{"compound": "Na₂SO₃", "space_group": "P3̄", "system": "neutral Va_S defect, 36-atom cell", "method": "PBEsol", "net spin magnetization integrated over the cell [μ_B]": 4, "maximum local spin moment [μ_B]": 1.161}
{"compound": "SnMo₆Se₈", "space_group": "R3̄", "method": "OFR2", "DOS within ~0.4 eV of EF [states/eV per atom]": 0.456}
{"compound": "ZrGa2-type Al₂Ti", "system": "In_Ti defect, 1 in 12", "method": "PBEsol", "energy of substitution [eV]": 2.51}
{"compound": "IrPtGeSi₃", "space_group": "Cm", "method": "vdW-DF", "DOS within ~0.4 eV of EF [states/eV per atom]": 0.230}
{"compound": "Pb₃SSe₂", "space_group": "P1̄", "method": "HSE06", "computed largest spacing between adjacent energy levels near the Fermi level [eV]": 0.826, "computed HOMO-LUMO energy gap ΔEHL [eV]": 0.826}
{"compound": "Zr3RuLiZn", "space_group": "I4/mmm", "method": "LDA", "remark": "doubtful: it includes the strain energy of another functional's geometry", "formation energy [eV/atom]": -0.22}
{"compound": "HgNa₂K₂As₂", "space_group": "R3̄m", "system": "(112̄0) slab, 5.3 Å film", "method": "HISS", "EA [eV]": 1.83}
{"compound": "IrTiSi", "space_group": "P6̄m2", "method": "PBEsol", "average volume per atom [Å³/atom]": 14.1}
{"compound": "Pd2PtGe2", "space_group": "Cmc21", "system": "(100) surface, 7.6 Å film", "method": "HSEsol", "remark": "doubtful: it includes the strain energy of another functional's geometry", "surface formation energy [J/m²]": 1.38}
{"compound": "double perovskite CaHe₂ZrF₆", "system": "(110) slab, 6.0 Å film", "method": "PBEsol", "surface formation energy [J/m²]": 0.44}
{"compound": "Co₃Nb", "system": "thin (0001)-oriented layer, about 14 Å thick, with Rh for the outermost Co", "method": "HSEsol", "computed bandgap energy [eV]": 0.00}
{"compound": "ordered Sn₀.₃Ge₀.₆Si₀.₁", "space_group": "Cm", "system": "Al_Sn defect (site 1 of 3), 1 in 9", "method": "HSE06", "DOS within ~0.4 eV of EF [states/eV per atom]": 0.139}
{"compound": "L12 TiPd3", "space_group": "Pm-3m", "system": "Pt substituting for Ti, 1 in 8", "method": "LAK", "remark": "doubtful: the average over energy may be far from the value at the Fermi level itself, and can even change the other way", "DOS within ~0.4 eV of EF [states/eV per atom]": 0.428}
{"compound": "Pt₂WMg", "space_group": "P4/mmm", "system": "Pb_Mg defect, 1 in 8", "method": "optB86b-vdW", "DOS within ~0.4 eV of EF [states/eV per atom]": 0.532}
{"compound": "ZnSr₂TeO₆", "space_group": "C2/m", "system": "Cl_O defect (5-fold site), 1 in 24", "method": "SevenNet-0+D3(BJ) (machine-learned potential)", "energy of substitution [eV]": 2.07}
{"compound": "ZrSrN₂", "space_group": "R3̄m", "system": "neutral Zr_Sr defect, 52-atom cell", "method": "r2SCAN+rVV10", "computed largest spacing between adjacent energy levels near the Fermi level [eV]": 0.805, "computed HOMO-LUMO energy gap ΔEHL [eV]": 0.000}